Calculated properties

Ca2OBr2 (Ibam), (010) surface / r2SCAN / E_surf: 0.34 J m⁻²
Y4ZrRu2N (C2/c), (100) surface / r2SCAN / E_surf: 1.36 J m⁻²
WN (Pm-3m, no. 221), (310) facet / r2SCAN / E_surf: 2.58 J m⁻²
CrNdB4 (Cmmm, no. 65), (221) facet / r2SCAN / E_surf: 2.32 J m⁻²
Nb3BN (R-3, no. 148), (11-23) facet / r2SCAN / E_surf: 2.30 J m⁻²
Sn2RhCa (Cmcm, no. 63), (041) facet / r2SCAN / E_surf: 0.82 J m⁻²
Mn9LiGe8Te18 (Cmmm, no. 65), (010) facet / r2SCAN / E_surf: 0.04 J m⁻²
BiNb7 (Im-3m, no. 229), (110) facet / r2SCAN / E_surf: 1.84 J m⁻²
Ga2CoFe4 (R-3m, no. 166), (10-17) facet / r2SCAN / E_surf: 1.85 J m⁻²
AlNiYSi (Cmcm, no. 63), (131) facet, treated as non-magnetic / r2SCAN / E_surf: 1.42 J m⁻²
HfTi5N6 (C2/m), (131) surface / r2SCAN / E_surf: 1.50 J m⁻²
CuBS2 (Cc), (021) surface / r2SCAN / E_surf: 0.44 J m⁻²
CuNaF2 (R-3m, no. 166), (11-20) facet / r2SCAN+rVV10 / E_surf: 0.42 J m⁻²
Ga3CuZr2 (Cm, no. 8), (31-1) facet / r2SCAN / E_surf: 1.79 J m⁻²
NaKO2 (P6_3/mmc, no. 194), (10-10) facet / r2SCAN / E_surf: 0.58 J m⁻²
Al3Si2 (Pmma), (001) surface / PBEsol / E_surf: 1.05 J m⁻²
CoFe5B2 (Pmmm, no. 47), (017) facet / r2SCAN / E_surf: 2.64 J m⁻²
KTlGa2Te3 (P2/m), (021) surface / r2SCAN+rVV10 / E_surf: 0.35 J m⁻²
TiMnSiO5 (P-1, no. 2), (011) facet / r2SCAN+U / E_surf: 1.07 J m⁻²
AlCa3O (Pm-3m, no. 221), (110) facet / r2SCAN / E_surf: 0.87 J m⁻²
MgAs4 (P4_12_12, no. 92), (101) facet / r2SCAN (remark: perhaps lowered by a distortion) / E_surf: 0.71 J m⁻²
TaLiN2 (R-3m, no. 166), (0001) facet / r2SCAN+rVV10 / E_surf: 1.07 J m⁻²
GaSiPSe (R3m, no. 160), (0001) facet / r2SCAN+rVV10 / E_surf: 0.14 J m⁻²
Zn2CuLuTe4 (R3m, no. 160), (11-23) facet / r2SCAN+rVV10 / E_surf: 0.58 J m⁻²